First-principles data

Formula & Space group & Functional & d$_{min}$(Br–first shell) [Å] & Longest Br bond length in the first coordination shell [Å] \\
\hline
Br$_4$Mo & C2/m & r²SCAN+rVV10 & 2.459 & 2.652 \\